At the optB88-vdW level, a S<sub>Ge</sub> center in 2H-Si<sub>0.5</sub>Ge<sub>0.5</sub> (1-in-18 replacement) (remark: doubtful: it includes the strain energy of another functional's geometry) shows a substitution energy of 1.12 eV.
According to DFT (PBEsol), Fe substituting for Mn in rutile MnF2 [P42/mnm] (1 in 8) (remark: doubtful: it includes the strain energy of another functional's geometry) has a substitution energy of 1.19 eV.
According to PBE+D3(BJ), an As<sub>Se</sub> center (site 4 of 4) in ZrHf<sub>2</sub>S<sub>2</sub>Se<sub>4</sub> [Cm, monoclinic] (1-in-12 replacement) has a substitution energy of 2.08 eV.
According to PET-MAD-S 1.6 (machine-learned potential), Hf substituting for Zr (next to 2 C and 4 N) in Zr2CN [P4/mmm] (1 in 16) has a substitution energy of -0.02 eV.
According to DFT (PBEsol), Al substituting for As in ThCr2Si2-type BaRh2As2 [I4/mmm] (1 in 10) has a substitution energy of 0.42 eV.
According to DFT-LDA, a P<sub>S</sub> center (site 1 of 3) in ordered W<sub>0.5</sub>Mo<sub>0.5</sub>S<sub>1.5</sub>Te<sub>0.5</sub> [P3m1, trigonal] (1-in-12 replacement) (remark: doubtful: it includes the strain energy of another functional's geometry) has a substitution energy of 1.59 eV.
According to DFT (PBEsol), an In<sub>Sn</sub> center (site 1 of 3) in ordered Sn<sub>0.375</sub>Ge<sub>0.625</sub> [P3m1, trigonal] (1-in-12 replacement) has a substitution energy of 0.26 eV.
According to SevenNet-0 (machine-learned potential), an In<sub>Cu</sub> center in AlCu [P-6m2, hexagonal] (1-in-18 replacement) has a substitution energy of 0.99 eV.